Computed values

## tungsten molybdenum rhenium sulfide W$_{2}$MoReS$_{8}$ [P3m1], +2.4% axial strain along [11$\bar{2}$0] at fixed cross-section
PBE+D3(BJ) results
avg. NN distance r$_{NN}$: 2.398 Å
distance from tungsten to the closest atom in its first coordination shell: 2.405 Å
maximum distance from W to its first-shell neighbors: 2.421 Å

## SiO2 [Cmcm], +1% biaxial strain in the (100) plane, other dimensions held
r²SCAN results
avg. NN distance r$_{NN}$: 1.614 Å
distance from oxygen to the closest atom in its first coordination shell: 1.610 Å
maximum distance from O to its first-shell neighbors: 1.620 Å

## SbNbTe4, sheet, +3% uniaxial strain in its plane, at right angles to a shortest lattice vector, other dimensions held
GGA-PBEsol results
avg. NN distance r$_{NN}$: 2.863 Å
thickness d from the bottommost to the topmost atom: 4.701 Å
distance from antimony to the closest atom in its first coordination shell: 2.970 Å
maximum distance from Sb to its first-shell neighbors: 3.326 Å

## niobium tin sulfide NbSnS$_{4}$, nanosheet
DFT-LDA results
avg. NN distance r$_{NN}$: 2.466 Å
thickness d from the bottommost to the topmost atom: 2.876 Å
cell length a: 3.458 Å
b lattice parameter: 6.359 Å
mean distance between the niobium site and the 6 closest atoms: 2.453 Å

## zinc zirconium antimonide ZnZrSb$_{2}$ [R3m], constrained to the ZnTiSb$_{2}$ lattice
GGA-PBE results
avg. NN distance r$_{NN}$: 2.679 Å
mean distance between the zirconium site and the 4 closest atoms: 2.804 Å

## titanium diselenide (TiSe$_{2}$), nanosheet, biaxial strain ε$_{∥}$ = +1.2%
GGA-PBEsol results
avg. NN distance r$_{NN}$: 2.541 Å
thickness d from the bottommost to the topmost atom: 3.076 Å
distance from titanium to the closest atom in its first coordination shell: 2.541 Å
maximum distance from Ti to its first-shell neighbors: 2.541 Å

## nevskite (bismuth monoselenide) [P$\bar{3}$m1], (0001) biaxial strain, ε$_{∥}$ = +1.6%, ε$_{⊥}$ = 0
PBE+D3(BJ) results
avg. NN distance r$_{NN}$: 2.951 Å
distance from selenium to the closest atom in its first coordination shell: 2.888 Å
maximum distance from Se to its first-shell neighbors: 3.112 Å

## copper silver bromide CuAgBr$_{2}$ [R3m], -3% axial strain along [0001] at fixed cross-section
GGA-PBEsol results
avg. NN distance r$_{NN}$: 2.459 Å
distance from copper to the closest atom in its first coordination shell: 2.411 Å
maximum distance from Cu to its first-shell neighbors: 2.432 Å

## Ti8CN3 [P2/m], +4.5% uniaxial strain along [010], other dimensions held
r²SCAN results
avg. NN distance r$_{NN}$: 2.082 Å
distance from carbon to the closest atom in its first coordination shell: 2.104 Å
maximum distance from C to its first-shell neighbors: 2.147 Å

## mercury zinc sulfide HgZn$_{4}$S$_{5}$ [R3m], shear strain of +3.6% between the [0001] and [11$\bar{2}$0] directions
GGA-PBEsol results
avg. NN distance r$_{NN}$: 2.336 Å
distance from sulfur to the closest atom in its first coordination shell: 2.305 Å
maximum distance from S to its first-shell neighbors: 2.504 Å

## tin zinc oxide SnZnO$_{2}$ [P3m1], constrained to the CdZnO$_{2}$ lattice
GGA-PBE results
avg. NN distance r$_{NN}$: 2.049 Å
mean distance between the tin site and the 4 closest atoms: 2.286 Å

## In2Al2N3As [Cm], +2.4% uniaxial strain along [010], other dimensions held
GGA-PBEsol results
avg. NN distance r$_{NN}$: 2.038 Å
distance from aluminum to the closest atom in its first coordination shell: 1.880 Å
maximum distance from Al to its first-shell neighbors: 2.070 Å

## Sn$_{2}$PtS$_{5}$Se, nanosheet
GGA-PBE results
avg. NN distance r$_{NN}$: 2.457 Å
thickness d from the bottommost to the topmost atom: 2.950 Å
cell length a: 6.373 Å
b lattice parameter: 11.02 Å
mean distance between the platinum site and the 6 closest atoms: 2.423 Å

## intermetallic FePtNi$_{6}$ [P4/mmm], shear strain of +3.38% between the [100] and [001] directions
GGA-PBEsol results
avg. NN distance r$_{NN}$: 2.439 Å
distance from nickel to the closest atom in its first coordination shell: 2.410 Å
maximum distance from Ni to its first-shell neighbors: 2.612 Å

## BiAsO4 [I-4], at 1 GPa
GGA-PBEsol results
avg. NN distance r$_{NN}$: 1.802 Å
distance from arsenic to the closest atom in its first coordination shell: 1.717 Å
maximum distance from As to its first-shell neighbors: 1.717 Å

## barium strontium titanium oxide Ba$_{2}$SrTi$_{3}$O$_{9}$ [P4/mmm], +1% axial strain along [001] at fixed cross-section
GGA-PBE results
avg. NN distance r$_{NN}$: 2.158 Å
distance from oxygen to the closest atom in its first coordination shell: 1.962 Å
maximum distance from O to its first-shell neighbors: 2.047 Å

## zirconium ruthenium nitride ZrRuN$_{2}$ [R$\bar{3}$m], shear strain of +2.4% between the [0001] and [1$\bar{1}$00] directions
GGA-PBEsol results
avg. NN distance r$_{NN}$: 2.153 Å
distance from ruthenium to the closest atom in its first coordination shell: 2.129 Å
maximum distance from Ru to its first-shell neighbors: 2.159 Å

## fluorite-type strontium chloride, shear strain of +0.75% between the [110] and [001] directions
GGA-PBE results
avg. NN distance r$_{NN}$: 3.042 Å
distance from strontium to the closest atom in its first coordination shell: 3.042 Å
maximum distance from Sr to its first-shell neighbors: 3.058 Å

## SbNiO$_{3}$ [P4mm], constrained to the SbMnO$_{3}$ lattice
rev-vdW-DF2 results
avg. NN distance r$_{NN}$: 1.987 Å
mean distance between the nickel site and the 5 closest atoms: 1.912 Å

## gallium(II) sulfide (GaS), nanosheet, uniaxially strained in-plane by +1%, normal to a shortest lattice vector
GGA-PBE results
avg. NN distance r$_{NN}$: 2.373 Å
thickness d from the bottommost to the topmost atom: 4.657 Å
distance from gallium to the closest atom in its first coordination shell: 2.373 Å
maximum distance from Ga to its first-shell neighbors: 2.480 Å
resulting in-plane strain in the transverse direction: -0.243 %

## tungsten molybdenum oxide WMoO$_{6}$ [Pmm2], shear strain of +3.38% between the [010] and [100] directions
GGA-PBEsol results
avg. NN distance r$_{NN}$: 1.820 Å
distance from oxygen to the closest atom in its first coordination shell: 1.721 Å
maximum distance from O to its first-shell neighbors: 1.900 Å

## scandium gallium nitride Sc$_{3}$GaN$_{4}$ [P4/mmm], shear strain of +3.6% between the [100] and [001] directions
r²SCAN results
avg. NN distance r$_{NN}$: 2.168 Å
distance from gallium to the closest atom in its first coordination shell: 2.151 Å
maximum distance from Ga to its first-shell neighbors: 2.228 Å

## VWSe$_{2}$Te$_{2}$ [P3m1], constrained to the NbWSe$_{2}$Te$_{2}$ lattice
PBE+D3(BJ) results
avg. NN distance r$_{NN}$: 2.587 Å
mean distance between the vanadium site and the 6 closest atoms: 2.596 Å

## C15 NbCr$_{2}$, (001) biaxial strain, ε$_{∥}$ = +3%, ε$_{⊥}$ = 0
GGA-PBE results
avg. NN distance r$_{NN}$: 2.625 Å
distance from chromium to the closest atom in its first coordination shell: 2.491 Å
maximum distance from Cr to its first-shell neighbors: 2.527 Å

## potassium lanthanum ruthenium oxide KLaRu$_{2}$O$_{6}$ [P4/mmm], shear strain of +2.25% between the [100] and [001] directions
GGA-PBE results
avg. NN distance r$_{NN}$: 2.115 Å
distance from ruthenium to the closest atom in its first coordination shell: 1.882 Å
maximum distance from Ru to its first-shell neighbors: 2.028 Å

## Hg2TeS [P4/mmm], on the lattice of Pb2TeS
r²SCAN results
avg. NN distance r$_{NN}$: 3.140 Å
mean distance between the mercury site and the 6 closest atoms: 3.143 Å

## TiSnS3Te [P3m1], +1% biaxial strain in the (0001) plane, other dimensions held
PBE+D3(BJ) results
avg. NN distance r$_{NN}$: 2.559 Å
distance from tin to the closest atom in its first coordination shell: 2.576 Å
maximum distance from Sn to its first-shell neighbors: 2.580 Å

## Ti4SeS7, sheet
GGA-PBEsol results
avg. NN distance r$_{NN}$: 2.409 Å
thickness d from the bottommost to the topmost atom: 3.052 Å
cell length a: 6.721 Å
mean distance between the titanium site and the 6 closest atoms: 2.421 Å

## intermetallic RhCu$_{2}$Al$_{6}$ [C2/m], +2% axial strain along [100] at fixed cross-section
GGA-PBE results
avg. NN distance r$_{NN}$: 2.518 Å
distance from aluminum to the closest atom in its first coordination shell: 2.500 Å
maximum distance from Al to its first-shell neighbors: 3.076 Å

## ZrGeSiO$_{6}$ [P2], constrained to the TiGeSiO$_{6}$ lattice
r²SCAN results
avg. NN distance r$_{NN}$: 1.664 Å
mean distance between the zirconium site and the 4 closest atoms: 1.921 Å

## H$_{2}$PbMoO$_{6}$ [R$\bar{3}$], constrained to the H$_{2}$SnMoO$_{6}$ lattice
GGA-PBE results
avg. NN distance r$_{NN}$: 1.531 Å
mean distance between the lead site and the 6 closest atoms: 2.172 Å

## NbAs [I41md], on the lattice of NbP
r²SCAN results
avg. NN distance r$_{NN}$: 2.543 Å
mean distance between the arsenic site and the 6 closest atoms: 2.543 Å